| formula | symmetry | functional | calculated electronic band gap [eV] |
|---|---|---|---|
| monoclinic MgPb5SSe5 | P2/m | mTASK | 1.48 |